Simulation summary

formula; space group; case; theory; remark; result
α-quartz germanium dioxide; -; iron at an interstitial site (Fe_i); HSE06; -; "dNN(Fe–O) at q = +3 2.01 Å; dNN(Fe–O) at q = +2 2.00 Å; dNN(Fe–O) at q = 0 1.87 Å"
LiNbO3-type lithium tantalate; -; iron at the lithium position (FeLi); DD-RSH-CAM; -; "dNN(Fe–O) at q = +4 1.90 Å; off-center distance of the Fe dopant, charge state +4 0.13 Å; dNN(Fe–O) at q = +3 1.91 Å; off-center distance of the Fe dopant, charge state +3 0.13 Å; dNN(Fe–O) at q = +2 1.98 Å; off-center distance of the Fe dopant, charge state +2 0.13 Å"
rhombohedral PZT 50/50; R3m, No. 160; iron at the titanium position (FeTi); DD-RSH-CAM; -; "dNN(Fe–O) at q = +1 1.95 Å; off-center distance of the Fe dopant, charge state +1 0.25 Å; dNN(Fe–O) at q = 0 1.97 Å; off-center distance of the Fe dopant, charge state 0 0.19 Å; dNN(Fe–O) at q = -1 1.96 Å; off-center distance of the Fe dopant, charge state -1 0.05 Å"
orthorhombic strontium bismuth tantalate; Cmc2_1, No. 36; iron at the tantalum position (FeTa); HSE06; this charge state isn't settled; "dNN(Fe–O) at q = +3 1.74 Å; off-center distance of the Fe dopant, charge state +3 0.30 Å"